Calculated properties

Task: estimate the harmonic transition-state theory on RPBE//rev-vdW-DF2 result for MoO2(NH3)Cl(ad) → MoO2(NH3)(ad) + Cl(ad) on β-Mo2N(001) (Mo/N-terminated) (remark: the barrier may be too low, as DFT didn't follow the whole path).
Answer: log10 kf(200 °C) in s⁻¹ 8.2, log10 kf(300 °C) in s⁻¹ 9.0, log10 kf(400 °C) in s⁻¹ 9.6 and log10 kb (s⁻¹ per site, unit coverages) at 300 °C 5.6

Q: What does harmonic transition-state theory on r2SCAN+rVV10//rev-vdW-DF2 give for the reaction AlH2(N(CH3)3)* → AlH2* + N(CH3)3* on Ru(0001) (remark: the same calculation in rev-vdW-DF2 missed its lab check on barriers)?
A: The log10 kf(200 °C) in s⁻¹ is -2.0, the log10 kf(300 °C) in s⁻¹ is 0.7, the log10 kf(400 °C) in s⁻¹ is 2.7 and the log10 kb (s⁻¹ per site, unit coverages) at 300 °C is 5.5.

Task: estimate the harmonic transition-state theory on optB88-vdW//rev-vdW-DF2 result for the reaction BH2N(CH3)2* → BHN(CH3)2* + H* on Mo(321) (remark: the same calculation in rev-vdW-DF2 missed its lab check on barriers).
Answer: log10 kf(200 °C) in s⁻¹ 11.1, log10 kf(300 °C) in s⁻¹ 11.5, log10 kf(400 °C) in s⁻¹ 11.8, log10 kb (s⁻¹ per site, unit coverages) at 300 °C 7.0 and log₁₀ of the surface reaction probability per collision from the gas phase at 300 °C 0.0

Q: What does harmonic transition-state theory on optB88-vdW//rev-vdW-DF2 give for SiHF3(ads) → SiF3(ads) + H(ads) on Si-terminated PtSi(011) (axes b < a < c) (remark: the same calculation in rev-vdW-DF2 missed its lab check on barriers)?
A: The log10 kf(200 °C) in s⁻¹ is 7.5, the log10 kf(300 °C) in s⁻¹ is 8.2, the log10 kf(400 °C) in s⁻¹ is 8.7, the log10 kb (s⁻¹ per site, unit coverages) at 300 °C is -0.8 and the log₁₀ of the surface reaction probability per collision from the gas phase at 300 °C is -4.6.

Task: estimate the harmonic transition-state theory on optB88-vdW//rev-vdW-DF2 result for C2H2(a) → 2 CH(a) over Co(0001) (remark: the same calculation in rev-vdW-DF2 missed its lab check on barriers).
Answer: log10 kf(200 °C) in s⁻¹ 0.8, log10 kf(300 °C) in s⁻¹ 3.0, log10 kf(400 °C) in s⁻¹ 4.5, log10 kb (s⁻¹ per site, unit coverages) at 300 °C 6.1 and log₁₀ of the surface reaction probability per collision from the gas phase at 300 °C 0.0

Q: What does harmonic transition-state theory on r2SCAN+rVV10//rev-vdW-DF2 give for the dissociation of adsorbed Ir(CH2CHCH2) into adsorbed Ir(CH2CHCH) and H on Ir(111) (remark: the same calculation in rev-vdW-DF2 missed its lab check on barriers)?
A: The log10 kf(200 °C) in s⁻¹ is 4.5, the log10 kf(300 °C) in s⁻¹ is 5.8, the log10 kf(400 °C) in s⁻¹ is 6.8 and the log10 kb (s⁻¹ per site, unit coverages) at 300 °C is 7.3.

Task: estimate the harmonic transition-state theory on optB88-vdW//rev-vdW-DF2 result for the elementary step MoO(OH)(ads) + H(ads) → MoO(ads) + H2O(ads) on tetragonal MoSi2(112) with Si termination (remark: the same calculation in rev-vdW-DF2 missed its lab check on barriers; the saddle is only one stage's, and another may be higher; DFT didn't follow the whole path).
Answer: log10 k_fwd (s⁻¹ per site, unit coverages) at 200 °C -4.1, log10 k_fwd (s⁻¹ per site, unit coverages) at 300 °C -1.2, log10 k_fwd (s⁻¹ per site, unit coverages) at 400 °C 0.8 and log10 kb (s⁻¹ per site, unit coverages) at 300 °C 10.0

Q: What does harmonic transition-state theory on r2SCAN+rVV10//rev-vdW-DF2 give for SiH3I* → SiH3* + I* on Ni/Si-terminated NiSi(111) (remark: the same calculation in rev-vdW-DF2 missed its lab check on barriers; the saddle is mainly another motion than the bond's breaking)?
A: The log10 kf(200 °C) in s⁻¹ is 9.5, the log10 kf(300 °C) in s⁻¹ is 9.9, the log10 kf(400 °C) in s⁻¹ is 10.1, the log10 kb (s⁻¹ per site, unit coverages) at 300 °C is -3.3 and the log₁₀ of the surface reaction probability per collision from the gas phase at 300 °C is -0.9.

Q: What does harmonic transition-state theory on rev-vdW-DF2 give for the reaction Rh(chd)* + O* → Rh* + cyclo[CH(O)CHCH2CH2CHCH]* on Rh(211) (chd: 1,3-cyclohexadiene) (remark: this method missed its lab check on barriers; the barrier may be too low, as DFT didn't follow the whole path)?
A: The log10 k_fwd (s⁻¹ per site, unit coverages) at 200 °C is -15.1, the log10 k_fwd (s⁻¹ per site, unit coverages) at 300 °C is -10.3, the log10 k_fwd (s⁻¹ per site, unit coverages) at 400 °C is -6.8 and the log10 kb (s⁻¹ per site, unit coverages) at 300 °C is 2.6.